DFT results

| compound | space group | system | functional | result |
|---|---|---|---|---|
| ZrMo2Se4Te2 | Cm | - | LDA | near-Fermi-level density of states (DOS, window half-width ≈ 0.2 eV) 0.524 states/eV per atom |
| CoB | Pnma | +1.5% biaxial strain in the (100) plane | TM | reflectance (589 nm) 60.41 %; n(589 nm) 2.844; extinction coefficient at 589 nm 3.736; n(193 nm) 2.065; extinction coefficient at 193 nm 1.949 |